Computed values

Within r²SCAN+rVV10, a neutral P vacancy (next to 1 Ga and 3 In) in In2Ga4P3Sb3 [P3m1] (48-atom cell) (remark: doubtful) is found to have a net spin moment of the cell of 0.069 μB and a largest spin moment on one atom of 0.008 μB.
A neutral Ti-on-Cr antisite (site 1 of 2) in NiCr2TiO6 [R3] (40-atom cell) was studied in r²SCAN, where its net spin moment of the cell equals 14 μB and its largest spin moment on one atom equals 2.616 μB.
Within GGA-PBEsol, Mn substituting for Cd (site 1 of 2) in Mg2BeCdS4 [R3m] (1 in 6) is found to have a net spin moment of the cell of 5 μB and a largest spin moment on one atom of 4.059 μB.
C at the N position (C_N) in tetragonal ADA (AsH₆NO₄) (1 in 4) was studied in HSE06, where its net spin moment of the cell equals 1 μB.
Within r²SCAN+rVV10, Pd at the Cu position (Pd_Cu) in wurtzite-stannite Cu₂MgSe₄Si (1 in 8) is found to have a net spin moment of the cell of 1 μB and a largest spin moment on one atom of 0.417 μB.
A neutral native In interstitial (Inᵢ) in trigonal CdCl₆InTi [P312, trigonal] (27-atom cell) was studied in LDA, where its net spin moment of the cell equals 3.998 μB and its largest spin moment on one atom equals 1.125 μB.
Within GGA-PBEsol, Fe at the Ge position (Fe_Ge) in post-perovskite GeMgO₃ [Cmcm, orthorhombic] (16.7% Fe) is found to have a net spin moment of the cell of 2 μB and a largest spin moment on one atom of 1.590 μB.
S at the As position (S_As) in tetragonal Al₃As₂CuSe₂ [P-4m2, tetragonal] (1 in 8) was studied in HSE06 (remark: doubtful), where its net spin moment of the cell equals 0.000 μB and its largest spin moment on one atom equals 0.000 μB.